Q: What does r2SCAN+rVV10 give for Ir(111)-supported Ni5 cluster (most stable isomer lying flat on the surface)?
A: The shortest Ni-Ni distance within the cluster is 2.44 Å, the shortest distance to a surface Ir atom is 2.42 Å, the net Bader charge on the cluster is 0.97 e, the net Hirshfeld spin moment on the cluster is 4.2 μB and the adhesion energy against the free cluster frozen in this shape (positive if bound) is 12.52 eV.